{"compound": "Zr_Ru in Ru(10-11) (site depth 4.4 Å)", "method": "BEEF-vdW on rescaled rev-vdW-DF2 geometries", "remark": "the same calculation in rev-vdW-DF2 missed its lab check on pure metals", "reaction energy ΔE for host + Zr(s) → Zr-substituted host + Ru(s) [eV]": -0.50}
{"compound": "In_Al in RuAl(110) (Al/Ru-terminated, site depth 2.1 Å)", "method": "BEEF-vdW on rescaled rev-vdW-DF2 geometries", "remark": "the same calculation in rev-vdW-DF2 missed its lab check on pure metals", "substitutional impurity formation energy (μ_In set by gaseous InH3 minus 3/2 H2, μ_Al by bulk solid Al) [eV]": 0.11, "E_seg (vs. equivalent site 4.2 Å deep, negative when this site is preferred) [eV]": -0.03}
{"compound": "substitutional Pt replacing one Si atom in the outermost plane of the Si-terminated C49-TiSi2(021) surface", "system": "a<c<b cell choice", "method": "r2SCAN+rVV10 on rescaled rev-vdW-DF2 geometries", "remark": "the same calculation in rev-vdW-DF2 missed its lab check on pure metals; the real surface would probably be partly covered by its own adatoms", "reaction energy ΔE for host + Pt(s) → Pt-substituted host + Si(s) [eV]": -0.09, "E_seg (vs. equivalent site 5.4 Å deep, negative when this site is preferred) [eV]": -0.43}
{"compound": "Mn on one Ti site 0.2 Å below the TiN(100) surface", "method": "RPBE on rescaled rev-vdW-DF2 geometries", "remark": "the same calculation in rev-vdW-DF2 missed its lab check on pure metals", "energy change on replacing one Ti with Mn (free-atom Mn and solid Ti references) [eV]": -0.48, "E_seg (vs. equivalent site 4.2 Å deep, negative when this site is preferred) [eV]": -0.34}
{"compound": "Pd_Cu in Cu(100) (site depth 1.8 Å)", "method": "BEEF-vdW on rescaled rev-vdW-DF2 geometries", "remark": "the same calculation in rev-vdW-DF2 missed its lab check on pure metals", "reaction energy ΔE for host + Pd(s) → Pd-substituted host + Cu(s) [eV]": -0.37, "E_seg (vs. equivalent site 5.4 Å deep, negative when this site is preferred) [eV]": 0.04}
{"compound": "Zr_Mo in MoSi2(110) (tetragonal, Mo/Si termination, site depth 4.6 Å)", "method": "r2SCAN+rVV10 on rescaled rev-vdW-DF2 geometries", "remark": "the same calculation in rev-vdW-DF2 missed its lab check on pure metals", "reaction energy ΔE for host + Zr(s) → Zr-substituted host + Mo(s) [eV]": 1.23}
{"compound": "single H impurity on a subsurface Ni site 2.0 Å deep in ferromagnetic Ni(111)", "system": "H displaced to one side of the vacant site, energy includes forming the vacancy", "method": "r2SCAN+rVV10 on rescaled rev-vdW-DF2 geometries", "remark": "the same calculation in rev-vdW-DF2 missed its lab check on pure metals", "substitution energy of H for Ni, H from gaseous ½ H2, Ni returned to ferromagnetic solid Ni [eV]": 1.17, "E_seg (vs. equivalent site 4.0 Å deep, negative when this site is preferred) [eV]": -0.32}
{"compound": "one Rh atom filling a single Ti vacancy 0.2 Å beneath the Si/Ti-terminated (0001) facet of Ti5Si3", "method": "RPBE on rescaled rev-vdW-DF2 geometries", "remark": "the same calculation in rev-vdW-DF2 missed its lab check on pure metals", "reaction energy ΔE for host + Rh(s) → Rh-substituted host + Ti(s) [eV]": -0.61, "E_seg (vs. equivalent site 5.1 Å deep, negative when this site is preferred) [eV]": -0.97}
{"compound": "substitutional phosphorus on an titanium site in a-Ti35Al15N50", "system": "avg. over sites", "method": "r2SCAN", "remark": "not checked against measurements; a learned potential made the glass", "substitutional formation energy referenced to bulk P and bulk Ti [eV]": 3.81}
{"compound": "substitutional tantalum on an titanium site in a-Ti38B25N37", "system": "avg. over sites", "method": "RPBE on r2SCAN geometries", "remark": "not checked against measurements; a learned potential made the glass", "substitutional formation energy referenced to bulk Ta and bulk Ti [eV]": 1.07}
{"compound": "substitutional antimony on an tantalum site in a-Ir45Ta55", "system": "avg. over sites", "method": "RPBE on r2SCAN geometries", "remark": "not checked against measurements; a learned potential made the glass; only 2 sites gave a value", "substitutional formation energy referenced to bulk Sb and bulk Ta [eV]": 1.13}
{"compound": "V-for-Mo substitution in amorphous Mo2C", "system": "avg. over sites", "method": "r2SCAN", "remark": "not checked against measurements; a learned potential made the glass", "substitutional formation energy referenced to bulk V and bulk Mo [eV]": -0.74}
{"compound": "Sc in place of one Al atom in the top plane of the Al/Co-terminated CoAl(110) surface", "method": "RPBE on rescaled rev-vdW-DF2 geometries", "remark": "the same calculation in rev-vdW-DF2 missed its lab check on pure metals", "reaction energy ΔE for host + Sc(s) → Sc-substituted host + Al(s) [eV]": -0.07, "E_seg (vs. equivalent site 4.1 Å deep, negative when this site is preferred) [eV]": -0.82}
{"compound": "Ge_Si in TiSi(210) (Si/Ti-terminated, site depth 5.0 Å)", "system": "unit-cell axes b < c < a", "method": "BEEF-vdW on rescaled rev-vdW-DF2 geometries", "remark": "the same calculation in rev-vdW-DF2 missed its lab check on pure metals", "reaction energy ΔE for host + Ge(s) → Ge-substituted host + Si(s) [eV]": 0.50}
{"compound": "Al-terminated NiAl(100) surface with one Al atom at 5.7 Å depth replaced by In", "method": "BEEF-vdW on rescaled rev-vdW-DF2 geometries", "remark": "the same calculation in rev-vdW-DF2 missed its lab check on pure metals; the clean slab may be magnetic", "substitutional impurity formation energy (μ_In set by gaseous InH3 minus 3/2 H2, μ_Al by bulk solid Al) [eV]": -0.31}
{"compound": "one Ta atom filling a single Si vacancy 1.9 Å beneath the Co/Si-terminated (110) facet of CoSi2", "method": "RPBE on rescaled rev-vdW-DF2 geometries", "remark": "the same calculation in rev-vdW-DF2 missed its lab check on pure metals", "reaction energy ΔE for host + Ta(s) → Ta-substituted host + Si(s) [eV]": 0.26, "E_seg (vs. equivalent site 3.8 Å deep, negative when this site is preferred) [eV]": -0.20}
{"compound": "Ta in place of one Si atom in the top plane of the Si-terminated ZrSi2(021) surface", "system": "axes c < a < b", "method": "r2SCAN+rVV10 on rescaled rev-vdW-DF2 geometries", "remark": "the same calculation in rev-vdW-DF2 missed its lab check on pure metals", "reaction energy ΔE for host + Ta(s) → Ta-substituted host + Si(s) [eV]": 3.02, "E_seg (vs. equivalent site 5.6 Å deep, negative when this site is preferred) [eV]": 1.11}
{"compound": "Zn in place of one Si atom 3.3 Å below the Ni/Si-terminated NiSi(010) surface", "system": "axes b < a < c", "method": "r2SCAN+rVV10 on rescaled rev-vdW-DF2 geometries", "remark": "the same calculation in rev-vdW-DF2 missed its lab check on pure metals", "reaction energy ΔE for host + Zn(s) → Zn-substituted host + Si(s) [eV]": 0.63, "E_seg (vs. equivalent site 5.0 Å deep, negative when this site is preferred) [eV]": -0.07}
{"compound": "substitutional palladium on an tungsten site in a-W36Si14N50", "system": "avg. over sites", "method": "r2SCAN", "remark": "not checked against measurements; a learned potential made the glass; the glass settled further at some sites", "substitutional formation energy referenced to bulk Pd and bulk W [eV]": 0.27}
{"compound": "palladium substituting for a single silicon atom 3.1 Å beneath the nickel-terminated (100) surface of delta-Ni2Si", "system": "b < a < c setting", "method": "BEEF-vdW on rescaled rev-vdW-DF2 geometries", "remark": "the same calculation in rev-vdW-DF2 missed its lab check on pure metals; the clean slab may be magnetic; a whole plane shifted sideways, so it may depend on the slab's size", "reaction energy ΔE for host + Pd(s) → Pd-substituted host + Si(s) [eV]": 2.14}